Q: What does DFT-r2SCAN give for Fe₂CaP₄ (I4/mmm, no. 139)?
A: The E_form is -0.6 eV atom⁻¹.

Task: estimate the DFT-r2SCAN result for PdTlPb6 (I4/m).
Answer: E_form -0.1 eV atom⁻¹

Q: What does DFT-r2SCAN give for GaNpGe (Cc, no. 9)?
A: The E_form is -0.6 eV atom⁻¹.

Task: estimate the r2SCAN+rVV10 result for CsCl (P-6m2, no. 187).
Answer: E_form -2.3 eV atom⁻¹
Experimentally, CsCl (sII) has a formation enthalpy of -433 kJ/mol (298.15 K).

Q: What does DFT-PBEsol give for USbS (P4/nmm, no. 129)?
A: The E_form is -0.9 eV atom⁻¹.

Task: estimate the DFT-PBE result for CuCaSb (P6₃/mmc, no. 194).
Answer: E_form -0.7 eV atom⁻¹

Q: What does DFT-PBE give for La2O2Se (I4/mmm)?
A: The E_form is -3.1 eV atom⁻¹.

Task: estimate the r2SCAN+U result for VRb₃NF₅ (I4/m, no. 87).
Answer: E_form -2.6 eV atom⁻¹